First-principles data

Calculations on Ga<sub>3</sub>NO<sub>3</sub> (R-3m, no. 166) with DFT-r2SCAN yield an enthalpy of formation of -1.6 eV atom⁻¹.

Calculations on Ag<sub>2</sub>O<sub>4</sub>SiZn (Pc, no. 7) with DFT-r2SCAN yield an enthalpy of formation of -1.6 eV atom⁻¹.

With DFT-r2SCAN, we obtain for AgAuO<sub>4</sub>Sc<sub>2</sub> (P-6m2, no. 187) an enthalpy of formation of -2.5 eV atom⁻¹.

Calculations on Ge<sub>2</sub>S<sub>8</sub>Sc<sub>8</sub>Th (P2/m, no. 10) with DFT-r2SCAN yield an enthalpy of formation of -1.9 eV atom⁻¹.

With DFT (LDA), we obtain for C<sub>5</sub>Mo<sub>3</sub>Zr<sub>2</sub> (P-6m2, no. 187) an enthalpy of formation of -0.5 eV atom⁻¹.

Calculations on Ba<sub>3</sub>S<sub>3</sub>SeSn (R3m, no. 160) with DFT-r2SCAN yield an enthalpy of formation of -1.9 eV atom⁻¹.

Calculations on Cu18O17(O2) (P1) with r²SCAN+U+rVV10 yield an enthalpy of formation of -0.7 eV atom⁻¹.

Calculations on B<sub>16</sub>Hg<sub>2</sub>V<sub>9</sub> (P-3m1, no. 164) with DFT-r2SCAN yield an enthalpy of formation of -0.7 eV atom⁻¹.